First-principles data

FeSiO3 (Pbca) was studied in RPBE (remark: in its own antiferromagnetic order), where its magnetic moment per atom equals 0.00 μB/atom.

Within revPBE+D3, C1b SnPtMn is found to have a magnetic moment per atom of 1.20 μB/atom. Experimentally, it has a saturation moment per atom of 1.17 μB (C1b).

Within revPBE+D3, orthorhombic FeBaF4 (Cmc21) (remark: in its own antiferromagnetic order) is found to have a magnetic moment per atom of 0.00 μB/atom.

LuNi2B2C (I4/mmm) was studied in BEEF-vdW, where its magnetic moment per atom equals 0.00 μB/atom.

tetragonal barium manganese arsenide (BaMn2As2) (I4/mmm) was studied in r2SCAN+rVV10 (remark: in its own antiferromagnetic order), where its magnetic moment per atom equals 0.00 μB/atom.

Within r2SCANh, Al2Co3Si3O12 garnet (remark: in its own antiferromagnetic order) is found to have a magnetic moment per atom of 0.00 μB/atom.

cubic Laves phase cerium dialuminide was studied in LDA, where its magnetic moment per atom equals 0.21 μB/atom.

Within r2SCAN+rVV10, orthorhombic titanium(III) oxychloride (TiOCl) (Pmmn) (remark: in its own antiferromagnetic order) is found to have a magnetic moment per atom of 0.00 μB/atom.

Within optB88-vdW, ThSi2-type uranium disilicide (remark: in its own antiferromagnetic order) is found to have a magnetic moment per atom of 0.00 μB/atom.

Within r2SCAN+D3, CsCl-type nitinol is found to have a magnetic moment per atom of 0.00 μB/atom.

Within revTPSS, ferberite (FeWO4) (P2/c) (remark: in its own antiferromagnetic order) is found to have a magnetic moment per atom of 0.00 μB/atom.

Within GGA-PBE, perovskite potassium nickel trifluoride (remark: in its own antiferromagnetic order) is found to have a magnetic moment per atom of 0.00 μB/atom.